Simulation summary

Calculations on a surface Ir atom (bonded to 9 Ir, and to N of the adsorbate; 1.1 Å below the adsorbate-free surface's top heavy atom) beside reacted Co(CO)3(NO) (split into C2CoNO3 (on Ir) and CO (on Ir and O)) on Ir(111) surface with a 1/4 ML (2×2) oxygen overlayer in fcc hollow sites (coverage = 0.98/nm2) with r²SCAN on r²SCAN+rVV10 geometries (remark: other products may be lower) yield a Bader charge of Ir (ground state) of 0.12 e and a Bader charge of Ir (with the core hole, counting its charge) of -0.04 e.